Computed values

formula  symmetry  case  method  remark  result  experimental value
zirconium niobium antimonide (ZrNbSb)  I4/mmm  point defect V<sub>Sb</sub><sup>0</sup>, relative to the pure elements, supercell of 30 atoms  DFT-PBEsol  -  E<sub>form</sub> 4.08 eV  -
Rh-Co-Ni compound Rh<sub>4</sub>CoNi<sub>5</sub>  C2/m  -  DFT-PBEsol  -  volume per atom 11.8 Å³ per atom  -
lead oxide (Pb<sub>3</sub>O<sub>4</sub>)  Pbam  -  r2SCANh  -  calculated largest gap near E<sub>F</sub> 1.904 eV; calculated HOMO-LUMO gap 1.904 eV  Pb3O4 (P42/mbc): band gap 2.1 eV (n-type)
Au-Cu-Sn compound AuCu<sub>7</sub>Sn<sub>8</sub>  P-3m1  point defect V<sub>Cu</sub><sup>0</sup> (site 4 of 4), supercell size: 48 atoms  AM05  -  density of states N(E) averaged over approximately E<sub>F</sub> ± 0.4 eV 0.350 states/eV per atom  -
Fe-Pt-Pd-Ni compound Fe<sub>2</sub>PtPdNi<sub>2</sub>  P4/mmm  -  EAM (force field)  doubtful: it relaxed to a cell whose proportions differ from the given one's by over 8%  volume per atom 12.2 Å³ per atom  -
Sc-Ru-Ag compound Sc<sub>4</sub>RuAg<sub>3</sub>  P4/mmm  -  DFT (r2SCAN)  -  density of states N(E) averaged over approximately E<sub>F</sub> ± 0.4 eV 0.714 states/eV per atom  -
Hf-Pt-In-Bi compound Hf<sub>2</sub>Pt<sub>2</sub>InBi  I-42d  point defect Bi<sub>Pt</sub><sup>0</sup>, supercell size: 24 atoms  SCAN  -  calculated HOMO-LUMO gap 0.000 eV  -
Yb-Pd-Zn compound YbPdZn  Pnma  (001) surface plane, 15.6 Å thick film  hybrid DFT (HSE06)  -  density of states N(E) averaged over approximately E<sub>F</sub> ± 0.2 eV 0.374 states/eV per atom  -